- AuSnSbTe<sub>3</sub>(010) surface in P2<sub>1</sub>/m, 8.6-Å-thick slab: PBEsol surface formation energy 0.3 J/m²
- strontium bismuth oxide SrBi<sub>2</sub>O<sub>4</sub> in C2/m, cadmium substitutional on bismuth (site 1 of 2), site fraction 1/8: LDA M<sub>tot</sub> per cell 0.999 μB, maximum local spin moment 0.389 μB
- L12 Pt<sub>3</sub>Sn(311) surface in Pm-3m, 6.0-Å-thick slab: r2SCAN DOS within ~0.2 eV of E<sub>F</sub> 0.634 states/eV per atom
- Ge<sub>2</sub>SeTe, isolated sheet, +0.75% in-plane biaxial strain: PBEsol lattice parameter along the a axis 4.080 Å, b-axis length 4.215 Å, geometric thickness (center to center of the outermost atoms) 2.821 Å